Compound  Case  Functional  Remark  Result
the gas-phase ligand exchange Al(CH3)2Cl + Al(C2H5)3 → Al(C2H5)(CH3)2 + Al(C2H5)2Cl  -  ωB97M-V//ωB97X-D3(BJ)  not checked against measurements; no saddle was found, and the real rate may be far lower  decadic logarithm of an upper limit on the probability that a collision results in reaction at 100 °C in the high-pressure limit -0.1; decadic logarithm of an upper limit on the probability that a collision results in reaction at 200 °C in the high-pressure limit -0.1; decadic logarithm of an upper limit on the probability that a collision results in reaction at 300 °C in the high-pressure limit -0.1; decadic logarithm of an upper limit on the probability that a collision results in reaction at 400 °C in the high-pressure limit -0.1
vapor-phase ligand metathesis of TiCl4 with AlI3 giving TiCl3I and AlClI2  -  collision-limit rate theory on ωB97M-V//ωB97X-D3(BJ)  not checked against measurements; no saddle was found, and the real rate may be far lower  decadic logarithm of an upper limit on the probability that a collision results in reaction at 100 °C in the high-pressure limit -0.1; decadic logarithm of an upper limit on the probability that a collision results in reaction at 200 °C in the high-pressure limit -0.1; decadic logarithm of an upper limit on the probability that a collision results in reaction at 300 °C in the high-pressure limit -0.1; decadic logarithm of an upper limit on the probability that a collision results in reaction at 400 °C in the high-pressure limit -0.1
the gas-phase abstraction SiH4 + Br → SiH3 + HBr  -  collision-limit rate theory on ωB97M-V//ωB97X-D3(BJ)  no saddle was found, and the real rate may be far lower  decadic logarithm of an upper limit on the probability that a collision results in reaction at 100 °C in the high-pressure limit -2.2; decadic logarithm of an upper limit on the probability that a collision results in reaction at 200 °C in the high-pressure limit -1.3; decadic logarithm of an upper limit on the probability that a collision results in reaction at 300 °C in the high-pressure limit -0.8; decadic logarithm of an upper limit on the probability that a collision results in reaction at 400 °C in the high-pressure limit -0.5
vapor-phase ligand metathesis of Al(CH3)2Cl with Zn(C2H5)2 giving Al(C2H5)(CH3)Cl and Zn(C2H5)(CH3)  -  collision-limit rate theory on ωB97M-V//ωB97X-D3(BJ)  not checked against measurements; no saddle was found, and the real rate may be far lower  decadic logarithm of an upper limit on the probability that a collision results in reaction at 100 °C in the high-pressure limit -0.1; decadic logarithm of an upper limit on the probability that a collision results in reaction at 200 °C in the high-pressure limit -0.1; decadic logarithm of an upper limit on the probability that a collision results in reaction at 300 °C in the high-pressure limit -0.1; decadic logarithm of an upper limit on the probability that a collision results in reaction at 400 °C in the high-pressure limit -0.1
vapor-phase ligand metathesis of Ni(CH2CHCH2)2 with BH3 giving NiH(CH2CHCH2) and BH2CH2CHCH2  -  collision-limit rate theory on ωB97M-V//ωB97X-D3(BJ)  not checked against measurements; no saddle was found, and the real rate may be far lower  decadic logarithm of an upper limit on the probability that a collision results in reaction at 100 °C in the high-pressure limit -13.3; decadic logarithm of an upper limit on the probability that a collision results in reaction at 200 °C in the high-pressure limit -10.0; decadic logarithm of an upper limit on the probability that a collision results in reaction at 300 °C in the high-pressure limit -7.8; decadic logarithm of an upper limit on the probability that a collision results in reaction at 400 °C in the high-pressure limit -6.3
gas-phase reaction HfCl4 + Si(NH2)(OSiH3)3 → Hf(NHSi(OSiH3)3)Cl3 + HCl  second reactant: a molecular model of an amino group on oxide; surface modeled: silicon oxynitride  collision-limit rate theory on ωB97M-V//ωB97X-D3(BJ)  not checked against measurements; no saddle was found, and the real rate may be far lower; the pair has a much lower bound form, so the molecule may stay on the site instead; the new group bends back onto the metal, which a surface may not allow; a second search found a slower path, over a saddle  decadic logarithm of an upper limit on the probability that a collision results in reaction at 100 °C in the high-pressure limit -5.5; decadic logarithm of an upper limit on the probability that a collision results in reaction at 200 °C in the high-pressure limit -4.9; decadic logarithm of an upper limit on the probability that a collision results in reaction at 300 °C in the high-pressure limit -4.5; decadic logarithm of an upper limit on the probability that a collision results in reaction at 400 °C in the high-pressure limit -4.3
gas-phase oxidative addition CoCp(CO) + SiH2Cl2 → Co(SiH2Cl)CpCl(CO)  -  collision-limit rate theory on ωB97M-V//ωB97X-D3(BJ)  this method missed its lab check on rates; no saddle was found, and the real rate may be far lower; needs a change of spin, so may be far slower; may be far slower at low pressure  log10 of an upper bound on the reaction probability per collision (100 °C, singlet path, high-pressure limit) -2.1; log10 of an upper bound on the reaction probability per collision (200 °C, singlet path, high-pressure limit) -3.0; log10 of an upper bound on the reaction probability per collision (300 °C, singlet path, high-pressure limit) -3.6; log10 of an upper bound on the reaction probability per collision (400 °C, singlet path, high-pressure limit) -4.0
gas-phase protolysis ZnCl2 + HN(CH3)2 → Zn(N(CH3)2)Cl + HCl  -  collision-limit rate theory on ωB97M-V//ωB97X-D3(BJ)  this method missed its lab check on rates; no saddle was found, and the real rate may be far lower  decadic logarithm of an upper limit on the probability that a collision results in reaction at 100 °C in the high-pressure limit -16.0; decadic logarithm of an upper limit on the probability that a collision results in reaction at 200 °C in the high-pressure limit -12.7; decadic logarithm of an upper limit on the probability that a collision results in reaction at 300 °C in the high-pressure limit -10.5; decadic logarithm of an upper limit on the probability that a collision results in reaction at 400 °C in the high-pressure limit -9.0
vapor-phase ligand metathesis of CuI with Al(CH3)3 giving Cu(CH3) and Al(CH3)2I  -  collision-limit rate theory on ωB97M-V//ωB97X-D3(BJ)  not checked against measurements; no saddle was found, and the real rate may be far lower; the pair may be trapped as a complex  decadic logarithm of an upper limit on the probability that a collision results in reaction at 100 °C in the high-pressure limit -3.9; decadic logarithm of an upper limit on the probability that a collision results in reaction at 200 °C in the high-pressure limit -3.0; decadic logarithm of an upper limit on the probability that a collision results in reaction at 300 °C in the high-pressure limit -2.4; decadic logarithm of an upper limit on the probability that a collision results in reaction at 400 °C in the high-pressure limit -2.0
gas-phase proton-transfer reaction ZnCl2 + N2H4 → Zn(NH2NH)Cl + HCl  -  collision-limit rate theory on ωB97M-V//ωB97X-D3(BJ)  this method missed its lab check on rates; no saddle was found, and the real rate may be far lower  decadic logarithm of an upper limit on the probability that a collision results in reaction at 100 °C in the high-pressure limit -14.6; decadic logarithm of an upper limit on the probability that a collision results in reaction at 200 °C in the high-pressure limit -11.3; decadic logarithm of an upper limit on the probability that a collision results in reaction at 300 °C in the high-pressure limit -9.2; decadic logarithm of an upper limit on the probability that a collision results in reaction at 400 °C in the high-pressure limit -7.7
gas-phase proton-transfer reaction MoO2F2 + HCOOH → MoO2(HCOO)F + HF  -  collision-limit rate theory on ωB97M-V//ωB97X-D3(BJ)  this method missed its lab check on rates; no saddle was found, and the real rate may be far lower; a second search found a slower path, over a saddle  decadic logarithm of an upper limit on the probability that a collision results in reaction at 100 °C in the high-pressure limit -3.5; decadic logarithm of an upper limit on the probability that a collision results in reaction at 200 °C in the high-pressure limit -3.1; decadic logarithm of an upper limit on the probability that a collision results in reaction at 300 °C in the high-pressure limit -2.8; decadic logarithm of an upper limit on the probability that a collision results in reaction at 400 °C in the high-pressure limit -2.5
gas-phase ligand-exchange reaction HfF4 + SiH3N(CH3)2 → Hf(N(CH3)2)F3 + SiH3F  -  collision-limit rate theory on ωB97M-V//ωB97X-D3(BJ)  not checked against measurements; no saddle was found, and the real rate may be far lower; a second search found a slower path, over a saddle  decadic logarithm of an upper limit on the probability that a collision results in reaction at 100 °C in the high-pressure limit -3.2; decadic logarithm of an upper limit on the probability that a collision results in reaction at 200 °C in the high-pressure limit -2.5; decadic logarithm of an upper limit on the probability that a collision results in reaction at 300 °C in the high-pressure limit -2.1; decadic logarithm of an upper limit on the probability that a collision results in reaction at 400 °C in the high-pressure limit -1.8
gas-phase ligand exchange Al(CH3)2Cl + Al(CH3)2Cl → Al(CH3)Cl2 + Al(CH3)3  -  collision-limit rate theory on ωB97M-V//ωB97X-D3(BJ)  not checked against measurements; no saddle was found, and the real rate may be far lower  decadic logarithm of an upper limit on the probability that a collision results in reaction at 100 °C in the high-pressure limit -2.7; decadic logarithm of an upper limit on the probability that a collision results in reaction at 200 °C in the high-pressure limit -2.1; decadic logarithm of an upper limit on the probability that a collision results in reaction at 300 °C in the high-pressure limit -1.8; decadic logarithm of an upper limit on the probability that a collision results in reaction at 400 °C in the high-pressure limit -1.5
gas-phase ligand exchange between Ni(TMEDA)Cl2 and AlH(CH3)2 to give NiH(TMEDA)Cl and Al(CH3)2Cl  tmeda: tetramethylethylenediamine  collision-limit rate theory on ωB97M-V//ωB97X-D3(BJ)  not checked against measurements; no saddle was found, and the real rate may be far lower; a ground state's spin is unsure  decadic logarithm of an upper limit on the probability that a collision results in reaction at 200 °C in the high-pressure limit -0.1; decadic logarithm of an upper limit on the probability that a collision results in reaction at 300 °C in the high-pressure limit -0.1; decadic logarithm of an upper limit on the probability that a collision results in reaction at 400 °C in the high-pressure limit -0.1